DFT results

| Formula | Space group | System | Functional | Result | experiment |
|---|---|---|---|---|---|
| tetragonal CaZrV₂O₈ (100) | I4̄m2 | - | band alignment (HSE06, as a correction to r2SCAN) | E_CBM − E_CBM(InP) at the HSE06 level -0.44 eV; HSE06 VBO for holes coming from InP 3.07 eV; HSE06 barrier min(Φe, Φh) for injection from InP at the most stable surface -0.44 eV | - |
| Cr5B3 | I4/mcm | - | r²SCAN | enthalpy of formation -0.28 eV atom⁻¹ | formation enthalpy = -248.9 kJ/mol (tetragonal, 298 K) |
| full-Heusler Ni2HfSn | Fm-3m | - | r²SCAN | lowest antisite pair formation energy 2.79 eV | - |
| Al2WO6 | P-31m | Tc on Al's site | the study of a defect in HSE06 (with r2SCAN's lattice and size correction) | EC − ED (HSE06) 0.71 eV; EA − E_VBM of the defect (HSE06) 3.35 eV; ionisation energy of the defect's deepest level with respect to the nearer band edge (HSE06) 1.21 eV | - |
| C15 ScAl₂ | Fd3̄m | - | r²SCAN | volume per atom 18.0 A^3/atom | - |
| rhombohedral Y₄Te₂Se | R3̄m | - | r²SCAN | ρ_calc 5.64 g/cc; E_hull (compound itself excluded from the hull) 62 meV per atom; E_coh 4.79 eV atom⁻¹; density of states at the Fermi energy 0.67 per eV per atom | - |
| triclinic LiAl₇Ti₈N₁₆ (013̄) | P1̄ | - | r²SCAN | E_surf 1.46 J m⁻² | - |
| Sc2OsPb | Fm-3m | - | r²SCAN | ρ_calc 10.36 g/cc; E_hull (compound itself excluded from the hull) 235 meV per atom; E_coh 5.04 eV atom⁻¹; density of states at the Fermi energy 0.50 per eV per atom | - |
| rhombohedral ordered MgTe₀.₂₅Se₀.₇₅ (011̄8) | R3̄m | - | r²SCAN | ionisation energy 4.55 eV | - |
| Ca8Pt7TiF48 | R-3 | - | r2SCAN0 | net spin moment 0.00 μB/atom | - |
| CeSiO | Cmcm | - | r²SCAN | enthalpy of formation -2.22 eV atom⁻¹ | - |
| Sr2GaSbO6 | I4/m | - | HSEsol | volume per atom 11.8 A^3/atom | - |